DFT results

Formula; Symmetry; System; Theory; Remark; Result
zinc-blende SiGe; F-43m; B on Ge's site next to a vacancy of Si, an ordered alloy, charge -1, spin 1, about C3v symmetry, nucleus: Ge with 4 Si at 2.40 to 2.42 Å, 4.09 Å from the atom with the most spin, mean of 6 alike; HSE06; the ground state is unsure; "Voronoi spin population of the atom 0.032 electrons; local s-channel spin population (PAW-sphere projection) 0.003 electrons; integrated p spin density inside the atomic PAW sphere 0.017 electrons; Nd↑ − Nd↓ in the atom's PAW sphere 0.001 electrons"
surface reaction cyclo[CH(CH2CH3)CH2CH2CH2CH2]* → cyclo[C(CH2CH3)CH2CH2CH2CH2]* + H* over the Si-terminated (111) plane of NiSi2; -; -; r2SCAN+rVV10//rev-vdW-DF2; not checked against measurements; surface reaction energy ΔE, each adsorbate in its own cell -0.45 eV
hydroxyl-terminated cubic bixbyite In2O3(111) carrying 3.4 bridging OH groups per nm², after 3.4 OH groups per nm² were each replaced by one Cl; -; removal of one surface atom as InCl3(g), surface unit cell of 1.78 nm²; RPBE//r2SCAN+rVV10; "not checked against measurements; an upper bound"; removal energy at the easiest site found, with any ligands taken from the surface 3.25 eV
gas-phase ion-pair dissociation e⁻ + IrCl2Br2 → IrCl2Br⁺ + Br⁻ + e⁻; -; -; r2SCAN-D4//ωB97X-D3(BJ); "not checked against measurements; a ground state's spin is unsure"; reaction threshold energy from thermochemistry at 0 K 7.76 eV
a-InGaZnO4 cooled at a rate of 3 × 10¹² K/s; -; "In atom (bonded to 5 O and 1 H; to 6 O without the defect; 2.37 Å from the defect) at interstitial H (charge -1; as H on metal; nearest metals Zn at 1.8 Å, In at 2.0 Å, In at 2.4 Å, Ga at 2.7 Å and Ga at 2.7 Å)"; HSE06 on r2SCAN geometries; "such values missed their lab check, which had only other elements; a learned potential made the glass; usually not the lowest form at this charge"; ¹¹⁵In quadrupole coupling C_Q (eQV_zz/h) 253 MHz
(0001) face of beta-Si3N4 carrying 6.0 NH2 sites and 6.0 NH sites per nm²; -; band of the antisymmetric deformation of CH3 bonded to N (12 modes per cell) at the reacting site after the step N-H* + Hf(NMe2)4 → N-Hf(NMe2)3* + HNMe2, 1.5 nm² supercell; rev-vdW-DF2; "not checked against measurements; the product may have lower forms"; infrared intensity I⊥ (per cell, field perpendicular to the surface plane) 23 km/mol
otherwise hydrogen-terminated Si(110) surface; -; band of the bend of SiH bonded to Ge and two Si (2 modes per cell) at the reacting site before the step GeH3* → GeH* + H2(g) (at two bonded surface atoms (Ge-GeH3 and Ge-H)), 1.3 nm² supercell; PBEsol; -; ω_harm (intensity-weighted mean) 590 cm⁻¹
bulk GaN (P63mc) in which beryllium occupies 2.78% of the gallium positions (impurity density 1.2×10²¹ cm⁻³); -; neutral dopants in a periodic supercell, undoped r2SCAN lattice parameters, without SOC; LAK on r2SCAN geometries; not checked against measurements; "doping-induced valence band edge shift (aligned at the host cores) 0.076 eV; Bloch character retained by the valence band edge 96 %; VBM weight on Be 0.5 %; EC(doped) − EC(undoped) with the host cores aligned 0.082 eV; band-unfolding weight of the CBM state 99 %; Be character at the bottom of the conduction band 0.4 %"
formation of surface-bound Al(Me-amd) and CH3 species from adsorbed Al(Me-amd)(CH3) on the Al/Ni-terminated (110) facet of NiAl; -; Me-amd: N,N'-dimethylacetamidinate; rev-vdW-DF2; this method puts whole depositions too far uphill; surface reaction energy ΔE, each adsorbate in its own cell 0.59 eV
gas-phase reaction WBr5 + NH3 → WBr4(NH2) + HBr; -; -; transition-state theory on r2SCAN-D4//PBE0-D3(BJ); "not checked against measurements; spin-orbit coupling is treated only roughly; the barrier from the reactants' complex may be much higher"; "common logarithm of the pseudo-unimolecular rate constant in s⁻¹ at 200 °C with the co-reactant at 100 Pa 0.5; common logarithm of the pseudo-unimolecular rate constant in s⁻¹ at 300 °C with the co-reactant at 100 Pa 0.8; common logarithm of the pseudo-unimolecular rate constant in s⁻¹ at 400 °C with the co-reactant at 100 Pa 1.1"
stack of two identically oriented MoSe2 monolayers gliding from the AbA BcB to the AbA CaC arrangement; -; under -1% biaxial strain, stacking listed bottom to top, anions in uppercase; r2SCAN+rVV10; not checked against measurements; "maximum lateral force per unit area during interlayer sliding 412 MPa; monolayer 2D elastic constant C11 130.0 N/m; monolayer 2D elastic constant C12 29.5 N/m"
hafnium carbide; Fm-3m, no. 225; copper interstitial migration; PBEsol on r2SCAN geometries; not checked against measurements; "3D migration barrier 1.51 eV; highest saddle-point energy along the Cu diffusion path relative to bulk Cu 7.05 eV"